Simulation summary

compound & case & functional & remark & log10 of the net rate per site in s⁻¹ at 150 °C, ignoring competing reactions & log10 of the net rate per site in s⁻¹ at 250 °C, ignoring competing reactions & log10 of the net rate per site in s⁻¹ at 350 °C, ignoring competing reactions \\
\hline
amorphous SiO2 with 4.1 OH/nm² & reaction O-H* + HfCp2Me2 → O-Hf(C5H5)2Me* + CH4 (HfCp2Me2 = bis(cyclopentadienyl)dimethylhafnium) at a full inhibitor layer of trimethoxy(propyl)silane (bound by Si(nPr)(OMe)3 + H* → SiC5H13O2* + CH4O; 2.8 per nm²), 1.45 nm² cell, gas at 10 Pa & transition-state theory on optB88-vdW//r²SCAN+rVV10 & not checked against measurements; from a constrained structure, not a true saddle; one patch of a glass that a learned potential made; the final products' energy is unknown; the slab has a lower form; with estimated vibrations & -48.9 & -39.9 & -33.8 \\
clean Ru(0001) surface & reaction [C2H3O2]* + Ru(EtCp)2 → EtCp* + [C2H3O2]Ru(EtCp)* (Ru(EtCp)2 = bis(ethylcyclopentadienyl)ruthenium) at a full inhibitor layer of acetic acid (bound by AcOH → C2H3O2* + ½ H2; 7.6 per nm²), 1.57 nm² cell, gas at 10 Pa & transition-state theory on rev-vdW-DF2//r²SCAN+rVV10 & not checked against measurements; from a constrained structure, not a true saddle; its electronic state is in doubt; the final products' energy is unknown; with estimated vibrations & -94.3 & -76.6 & -64.5 \\
a-Si3N4 slab terminated by NH2 (4.3 nm⁻²) and NH (4.3 nm⁻²) & reaction [C5H7O2]* + Ru(dmbd)(CO)3 → [C5H7O2]Ru(dmbd)(CO)2* + CO (Ru(dmbd)(CO)3 = tricarbonyl(2,3-dimethylbutadiene)ruthenium) at a full inhibitor layer of acetylacetone (enol) (bound by Hacac + NH2* → C5H7O2* + NH3; 3.4 per nm²), 1.16 nm² cell, gas at 10 Pa & transition-state theory on r²SCAN+rVV10 & not checked against measurements; an unconfirmed saddle; its edge-sharing tetrahedra may be unusually reactive; one patch of a glass that a learned potential made; the slab has a lower form; with estimated vibrations & -13.0 & -10.6 & -9.0 \\